1. MgLa$_2$HfO$_6$ (R-3, #148): r2SCAN+D3(BJ)-ATM calculated min. direct gap 5.012 eV
2. ScPtLi$_2$ (P4/mmm, #123), under 10 GPa: DFT-r2SCAN unit cell dimension a 3.652 angstrom, c-axis lattice parameter 4.464 angstrom, crystal density 7.081 g/cc, average nearest-neighbour interatomic distance 2.583 angstrom, average nearest-neighbor distance at the 12-coordinate Li site 2.783 angstrom